Calculated properties

compound & space group & theory & remark & energy relative to the Cmc21 phase [meV per atom] \\
\hline
cubic silicon monoselenide & Fm-3m & MACE-MPA-0 (machine-learned potential) & doubtful: it includes the strain energy of another functional's geometry & 354.5 \\